First-principles data

Task: estimate the r2SCAN ΔSCF on r2SCAN+rVV10 geometries result for a C atom (in C2H6Al; bonded to 3 H and Al) of the adsorbed product of the step AlMe3 → AlMe2* + Me* on clean W(110) (coverage 0.88 × 10¹⁴ cm⁻²) (remark: not checked against measurements; the product may have lower forms).
Answer: vacuum-referenced C 1s BE shift (adsorbate-free substrate's work function added) from the vapor-phase AlMe3 value for C with bonds to 3 H and Al -1.28 eV, initial-state part of the C 1s shift (relative to C bonded to 3 H and Al in gaseous AlMe3, after adding the adsorbate-free surface's work function) 0.83 eV and final-state (screening) part of the C 1s shift (relative to C bonded to 3 H and Al in gaseous AlMe3, after adding the adsorbate-free surface's work function) -2.11 eV

Task: estimate the scalar-relativistic CCSD(T) result for an isolated neutral Ca–Tc atom pair (lowest-energy electronic solution found, vs. two non-interacting atoms) (remark: not checked against measurements; less sure, as one determinant describes the pair poorly).
Answer: two-body interaction energy at 1.8 Å separation 2.796 eV and two-body interaction energy at 2 Å separation 1.006 eV

Task: estimate the HSE06 on r2SCAN geometries result for an O atom (bonded to 1 In, 1 Ga and 1 Zn; 3.45 Å from the defect) at interstitial H (charge -1; as H on metal; nearest metals Ga at 1.9 Å, In at 2.0 Å, Zn at 2.5 Å, In at 3.0 Å and In at 3.1 Å) in amorphous In-Ga-Zn-O (In:Ga:Zn = 2:1:1) (remark: such values missed their lab check; a learned potential made the glass; usually not the lowest form at this charge).
Answer: ¹⁷O quadrupolar coupling constant C_Q 4.30 MHz

Q: What does r2SCAN give for an In atom (bonded to 5 O; 3.97 Å from the defect) at interstitial H (charge -1; as a hydroxyl; nearest metals In at 2.6 Å, In at 2.7 Å, In at 2.7 Å, In at 2.8 Å and In at 2.9 Å) in In2O3 in the amorphous phase (remark: such values missed their lab check, which had only other elements; a learned potential made the glass; it may ionize in a larger cell; metals trap two of the electrons, and in HSE06 such forms are almost never as stable as charge +1)?
A: The ¹¹⁵In NMR quadrupolar coupling parameter C_Q is -237 MHz and the asymmetry parameter η of the electric field gradient tensor is 0.60.